Calculated properties

| Compound | Symmetry | System | Method | Remark | Conduction-band effective mass [m₀] | measured |
|---|---|---|---|---|---|---|
| cubic perovskite GeTiO₃ | - | - | mBJ | doubtful | 0.77 | - |
| CsPbBr₃ | P4/mbm | -1% uniaxial strain along [001] | DFT-LDA | - | 0.22 | - |
| C18H10Cl2 | P-1 | - | rev-vdW-DF2 | doubtful | 4.51 | - |
| CH₃N₃O₂Se | P1̄ | +1.6% biaxial strain in the (010) plane, other dimensions held | HISS | doubtful | 3.37 | - |
| Ga₂SSe₂ | C2/m | - | TASK | - | 0.43 | - |
| BaAl₂ZrO₆ | R32 | - | HSE06 hybrid DFT | doubtful: two programs disagree under PBEsol | 0.91 | - |
| La2As4O8BrCl | I4/mmm | - | MS0 | - | 0.25 | - |
| Pb2Cd4Se3Te3 | Cm | - | optB88-vdW | - | 0.38 | - |
| 36H-SiC | - | +4.5% uniaxial strain along [0001], other dimensions held | r2SCAN meta-GGA | - | 0.57 | unstrained SiC (α, wurtzite, P63mc): electron mass = 0.6 m_e |
| Cd₂Zn₂Se₃Te | C2 | - | vdW-DF-cx | - | 0.07 | - |
| KAu₂AsO₄ | I222 | - | PBEsol+U+D3(BJ) | doubtful: the gap is so narrow that the bands may be inverted | 0.49 | - |
| AuAsS4 | C2/c | - | DFT-LDA | - | 0.87 | - |
| RuO₄ | C2/c | +2% biaxial strain in the (001) plane | r²SCAN+rVV10 | - | 2.28 | - |
| Ga₂TeSe₄ | I4/m | +1% uniaxial strain along [001] | r2SCAN meta-GGA | - | 0.26 | - |
| RbYIn₂Br₆ | R3 | on the lattice of RbYIn2Cl6 | vdW-DF-cx | - | 1.64 | - |
| Rb₂SiAsP | Ima2 | - | HSE06 hybrid DFT | - | 0.61 | - |
| ScInO₃ | P6₃/mmc | - | r2SCAN meta-GGA | - | 0.31 | - |
| C₂₆H₁₈Se₂ | P1̄ | at 4 GPa | r²SCAN+D3(BJ) | doubtful | 4.67 | - |
| BaNb₂O₆ | Pmma | -0.8% biaxial strain in the (010) plane | EV93 | doubtful: the result may have an error that comes from the set-up or the analysis | 0.67 | - |
| C₁₀H₁₂P₂O₄ | P1̄ | at 2 GPa | DFT-LDA | - | 1.40 | - |
| H₅NCl₂ | Imm2 | +5.4% shear strain between [010] and [001] | rev-vdW-DF2 | - | 0.46 | - |
| 2H-AgAlO₂ | - | - | HSE06 hybrid DFT | - | 0.51 | - |
| zinc-blende BeS | F-43m | -2% biaxial strain in the (001) plane | HSE06 hybrid DFT | - | 0.35 | - |
| Pb₃Ti₂SnO₉ | Cm | -4.5% uniaxial strain along [001], other dimensions held | revTPSS | - | 1.30 | - |